Computed values

Crystal & Theory & Result \\
\hline
Si hopping along Si¹⁺-O-Si⁴⁺ at a Si(110)/SiO2 interface, model A (across 8: Si-O-Si 135°) at -0.1% strain & r²SCAN (VASP, relaxed) & formation energy relative to the atom in crystalline Si 2.72 eV; migration barrier 1.91 eV \\
As hopping along Si⁴⁺-N(for O)-Si⁴⁺ in amorphous SiO2, model G (across 21: Si-O-Si 130°) & PET-MAD (a learned potential) & formation energy relative to the atom in crystalline Si 1.81 eV; migration barrier 0.179 eV \\
thallium diffusion via the Si¹⁺-O-Si⁴⁺ pathway in Si(110)/SiO$_2$ interface model A (across path 33, ∠Si-O-Si = 160°) at a strain of -3.8% & PET-MAD (a learned potential) & formation energy relative to the atom in crystalline Si 0.919 eV; energy change in the hop 3.47 eV \\
N atom jumping along the 146° Si³⁺–O–Si³⁺ linkage at site 21 of a roughened Si(001)–SiO$_2$ interface & PET-MAD (a learned potential) & formation energy relative to the atom in crystalline Si 2.86 eV; migration barrier 0.0400 eV \\
germanium transfer across the O–Si(IV)–O unit at the Si(001)/SiO$_2$ boundary (model A, site 18, 144° and 154° Si–O–Si linkages) & HSE06 & formation energy relative to the atom in crystalline Si 2.91 eV; migration barrier 1.44 eV \\
As migration along the O-Si⁴⁺-O path at the Si(111)/SiO$_2$ interface (model D, around site 27, Si-O-Si angles 148° and 131°) & PET-MAD (a learned potential) & formation energy relative to the atom in crystalline Si 5.28 eV; energy change in the hop 0.0333 eV \\
aluminum transfer across the O–Si(IV)–O unit at the Si(111)/SiO$_2$ boundary (model A, site 2, 117° and 120° Si–O–Si linkages) & r²SCAN (VASP, on a learned potential's structure) & formation energy relative to the atom in crystalline Si 2.80 eV; energy change in the hop 0.371 eV \\
O–Si⁴⁺–O hop of F in a-SiO$_2$ (model D, site 18, θ(Si–O–Si) = 116°, 148°) & PET-MAD (a learned potential) & formation energy relative to the atom in crystalline Si 1.12 eV; migration barrier 1.24 eV \\
As hopping along O-Si⁴⁺-NH(for O) at a Si(111)/SiO2 interface, model D (around 24: Si-O-Si 145° and 134°) & PET-MAD (a learned potential) & formation energy relative to the atom in crystalline Si 4.12 eV; energy change in the hop 0.554 eV \\
As diffusion via Ge(Si³⁺ site)→NH(O site)→Si⁴⁺ in Si(111)/SiO$_2$ interface model A (across 33, ∠Si–O–Si = 149°) at a strain of +0.4% & HSE06 (CP2K, on a learned potential's structure, spin orbit: False) & formation energy relative to the atom in crystalline Si 3.09 eV; energy change in the hop 0.828 eV \\
Si hopping along Si²⁺-O-Ge(for Si³⁺) at a Si(110)/SiO2 interface, model D (across 12: Si-O-Si 134°) & PET-MAD (a learned potential) & formation energy relative to the atom in crystalline Si 3.33 eV; energy change in the hop -0.599 eV \\
Na migration along O–Sb–O (Sb substituting for Si⁴⁺) in amorphous SiO$_2$ (model D, site 16, Si–O–Si angles 115° and 123°) & PET-MAD (a learned potential) & formation energy relative to the atom in crystalline Si -5.11 eV; energy change in the hop 0.244 eV \\
O hopping along Si³⁺-Si³⁺-NH(for O) at a Si(001)/SiO2 interface, model B (entry 50: Si-Si 2.26 Å, Si-O-Si 151°) at +2.0% strain & PET-MAD (a learned potential) & formation energy relative to the atom in crystalline Si -2.00 eV; energy change in the hop 4.60 eV \\
Si hopping along O-Ge(for Si⁴⁺)-NH(for O) at a Si(110)/SiO2 interface, model D (around 28: Si-O-Si 158° and 135°) at +3.8% strain & r²SCAN (VASP, relaxed, arrangements: 3) & formation energy relative to the atom in crystalline Si 2.49 eV; energy change in the hop -0.857 eV \\
phosphorus diffusion via Si⁰-Si³⁺-O in the rough Si(001)/SiO$_2$ interface model (entry 19, d(Si-Si) = 2.35 Å, ∠Si-O-Si = 140°) & PET-MAD (a learned potential) & formation energy relative to the atom in crystalline Si 2.36 eV; migration barrier 2.50 eV \\
Pb hopping along Si⁰-Ge(for Si²⁺)-O at a rough Si(001)/SiO2 interface (entry 7: Si-Si 2.40 Å, Si-O-Si 132°) & r²SCAN (CP2K, relaxed) & formation energy relative to the atom in crystalline Si 1.31 eV; energy change in the hop -1.62 eV \\
C diffusion via the Si²⁺-O-Si⁴⁺ pathway (across 26, ∠Si-O-Si = 159°) at the rough SiO$_2$/Si(001) interface & r²SCAN (CP2K, on a learned potential's structure) & formation energy relative to the atom in crystalline Si 4.07 eV; energy change in the hop 0.397 eV; migration barrier 0.397 eV \\
antimony jump along Si(IV)-O-Si(IV) in amorphous SiO$_2$ model A (across bridge 10, Si-O-Si bond angle of 128°) & PET-MAD (a learned potential) & formation energy relative to the atom in crystalline Si 5.06 eV; energy change in the hop -0.606 eV \\
O–Si(IV)–O route for oxygen transport in non-crystalline SiO$_2$ (structure C, around site 60, 131° and 129° Si–O–Si linkages) & HSE06 & formation energy relative to the atom in crystalline Si 4.34 eV; energy change in the hop 0.155 eV; migration barrier 2.65 eV \\
Si⁰–C–O diffusion pathway of As, with C substituted for Si²⁺, in Si(001)/SiO$_2$ interface model A (entry 32: Si–Si distance 2.36 Å, Si–O–Si angle 142°) & PET-MAD (a learned potential) & formation energy relative to the atom in crystalline Si 2.71 eV; energy change in the hop -1.63 eV \\
N hopping along Ge(for Si⁰)-Ge(for Si³⁺)-S(for O) at a rough Si(001)/SiO2 interface (entry 19: Si-Si 2.35 Å, Si-O-Si 140°) at +2.0% strain & HSE06 & formation energy relative to the atom in crystalline Si -0.292 eV; migration barrier 2.00 eV \\
O hopping along Si⁴⁺-BH(for O)-Si⁴⁺ in amorphous SiO2, model C (across 46: Si-O-Si 162°) & PET-MAD (a learned potential) & formation energy relative to the atom in crystalline Si -0.734 eV; energy change in the hop -0.173 eV \\
Si(III)–BH–Ge migration path of O at the Si(110)–SiO$_2$ boundary (structure D, bridging O replaced by BH and the second Si(III) by Ge, across site 13, Si–O–Si = 137°) & HSE06 (VASP, on relaxed structures) & formation energy relative to the atom in crystalline Si -1.92 eV; energy change in the hop 1.05 eV \\
O–Si⁴⁺–O hop of Be around site 80 (∠Si–O–Si = 138° and 171°) in model A of a-SiO$_2$ & r²SCAN (CP2K, on a learned potential's structure, mesh: 2) & formation energy relative to the atom in crystalline Si 0.192 eV; energy change in the hop -0.120 eV \\